First-principles data

* CdInAlO<sub>4</sub> (Imma): SevenNet-0 (machine-learned potential) mean atomic volume 13 Å³ per atom
* ordered PtGe<sub>0.5</sub>Si<sub>0.5</sub> (Pmc2<sub>1</sub>): AM05 electronic density of states near the Fermi level (within about 0.2 eV) 0.246 states/eV per atom
* Ta2W (P4/mmm): EAM (force field) mean atomic volume 17 Å³ per atom
* MoPI (P6<sub>3</sub>mc): rev-vdW-DF2 mean atomic volume 21 Å³ per atom
* ordered SrHf<sub>0.5</sub>Ti<sub>0.5</sub>O<sub>3</sub> (P4/mmm): LDA (remark: doubtful: it includes the strain energy of another functional's geometry) formation energy per atom -3.6 eV atom⁻¹
* LaYTe<sub>6</sub> (Amm2), 2D sheet, 1 ML: PBE+D3(BJ) (remark: doubtful) cleavage energy E<sub>cl</sub> 0.4 J/m2
* CdMg3SeTe3 (Pmm2), Ga substituting for Mg (next to 1 Se and 3 Te), 1 in 12: r²SCAN0 (remark: doubtful) net spin magnetization integrated over the cell 1 Bohr magnetons
* ordered Ge<sub>0.4</sub>Si<sub>0.6</sub> (Cm), neutral Ge monovacancy (next to 4 Si), 30-site supercell, μ_Si at the Si-rich limit: PET-OMat-S (machine-learned potential) E<sub>form</sub> 3.6 eV
* 1T-PtTe<sub>2</sub>: PBE electronic density of states near the Fermi level (within about 0.2 eV) 0.422 states/eV per atom
* ordered GaSe<sub>0.25</sub>S<sub>0.75</sub> (Imm2), neutral antisite S on the Se sublattice, 32-atom cell, chemical potentials of the pure elements: LDA (remark: doubtful: it includes the strain energy of another functional's geometry) E<sub>form</sub> -0.3 eV
* LaSe, thin film exposing the (001) face, thickness ≈ 9 Å, Gd substituted for the outermost La: PBE net spin moment 2.3 μB/atom
* InGaSSe (R3m), sheet, 3 layers: r²SCAN+D4 (remark: doubtful) ionization potential (IP) 5.8 eV
* TaVTe<sub>4</sub>Se<sub>4</sub> (P2): PBEsol (remark: doubtful: it includes the strain energy of another functional's geometry) energy relative to the composition-weighted average of TaVTe<sub>8</sub> and TaVSe<sub>8</sub> in their P422 forms -6.870 meV/atom
* GeSnO4 (Cmmm), (100) surface, 9.8 Å film: LDA ionization potential (IP) 7.9 eV
* CaMg<sub>9</sub>Fe<sub>2</sub> (P6/mmm): r²SCAN net spin moment 0.4 μB/atom
* CoNiSi2 (Pmn21), (010) surface, 5.2 Å film: PBEsol vacuum work function 5.0 eV